Q: What does ωB97M-V/SMD//B3LYP-D4 give for the first transition state in the aqueous cleavage of the Ge-O bond of Ge(OH)3-OSiH3 (a cluster model of SiGe's oxide) by HF with H3O⁺ (3 further explicit waters, etchant at 1 mol/L, its parts already together, associative path; at this point: Ge-F forms and H transfer)?
A: The WBI of the Ge–O bond to the leaving group is 0.68, the charge of the central Ge in Knizia's intrinsic atomic orbital scheme is 1.77 e, the IAO-derived partial atomic charge on the O being displaced is -0.97 e and the Wiberg bond index of the forming Ge–F bond is 0.15.

Q: What does ωB97M-V/SMD//B3LYP-D4 give for the second saddle point on the path by which F⁻ cleaves the Ge–O bond of the GeO<sub>2</sub> model compound GeCl(OH)<sub>2</sub>-OGeH<sub>3</sub> in water (3 further explicit waters, etchant at 1 mol/L, associative path; at this point: Ge-O forms)?
A: The WBI of the Ge–O bond to the leaving group is 0.68, the charge of the central Ge in Knizia's intrinsic atomic orbital scheme is 1.58 e, the IAO-derived partial atomic charge on the O being displaced is -0.91 e and the Wiberg bond index of the forming Ge–O bond is 0.10.

Q: What does ωB97M-V/SMD//B3LYP-D4 give for the fifth transition state in the aqueous cleavage of the Ge-O bond of Ge(OH)F2-OGe(OH)3 (a cluster model of GeO2) by OH⁻ (3 further explicit waters, etchant at 1 mol/L, associative path; at this point: 2 H transfers)?
A: The WBI of the Ge–O bond to the leaving group is 0.43, the charge of the central Ge in Knizia's intrinsic atomic orbital scheme is 1.73 e and the IAO-derived partial atomic charge on the O being displaced is -0.88 e.

Task: estimate the ωB97M-V/SMD//B3LYP-D4 result for the second transition state in the aqueous cleavage of the Ge-O bond of Ge(OH)2F-OGe(OH)3 (a cluster model of GeO2) by acid hydrolysis with H3O⁺ (3 further explicit waters, etchant at 1 mol/L, associative path; at this point: H transfer).
Answer: WBI of the Ge–O bond to the leaving group 0.69, charge of the central Ge in Knizia's intrinsic atomic orbital scheme 1.79 e and IAO-derived partial atomic charge on the O being displaced -0.93 e